First-principles data

Task: estimate the PET-MAD-S 1.6 (machine-learned potential) result for RhAl3 (space group P63/mmc).
Answer: bulk modulus 131 GPa

Task: estimate the PET-OMat-S (machine-learned potential) result for Sb substituting for Sn (site 2 of 3) in Pb3Sn3SSe5 (space group P3m1) (1 in 12).
Answer: substitution energy 0.72 eV

Task: estimate the HISS result for the BaCrF8Sr2(110) surface (space group P-1) (7.1 Å thick film).
Answer: net magnetic moment 0.33 μB/atom

Task: estimate the r2SCAN meta-GGA result for the (010) surface of MgY3Ir3Zn2 (space group Amm2) (12.2 Å film).
Answer: calculated band gap 0.00 eV

Task: estimate the SevenNet-0 (machine-learned potential) result for Rh3Sn4 (space group P-1).
Answer: volume 20.3 Å³/atom

Q: What does r2SCAN meta-GGA give for the AuNi3Sn3(010) surface (space group Cm) (6.0 Å thick film)?
A: The density of states within about 0.2 eV of the Fermi level is 0.629 states/eV per atom.

Task: estimate the r²SCAN+SOC result for the neutral Li interstitial (Li_i) in ordered HfSe0.5Te1.5 (space group P-3m1) (36-atom supercell, elemental reference states) (remark: doubtful: it includes the strain energy of another functional's geometry).
Answer: formation energy -1.27 eV

Q: What does HSE06 hybrid DFT give for Sn replacing Fe (Sn_Fe) in Cu4FeS4 (space group I-42m) (sublattice concentration 1/4)?
A: The density of states within about 0.4 eV of the Fermi level is 0.240 states/eV per atom, the spin polarisation near the Fermi level is 61.10 %, the net spin moment of the cell is 12 μB and the largest spin moment on one atom is 3.597 μB.

Q: What does HSE06 hybrid DFT give for the As2BGa(11-20) surface (space group P3m1) (11.0 Å thick film)?
A: The calculated smallest direct gap is 1.505 eV.

Q: What does r2SCAN meta-GGA give for the BiFeO6Pb2(010) surface (space group C2/m) (11.3 Å thick film) (remark: not the ground state)?
A: The electron affinity is 4.81 eV.

Task: estimate the r²SCAN+D3(BJ) result for Pb replacing Sn (Pb_Sn) (next to 6 S) in NbS3SeSn (space group P3m1) (sublattice concentration 1/6).
Answer: density of states within about 0.4 eV of the Fermi level 0.362 states/eV per atom

Q: What does DFT-LDA give for the gamma-iron disilicide(110) surface (3.8 Å thick film)?
A: The density of states within about 0.2 eV of the Fermi level is 0.547 states/eV per atom.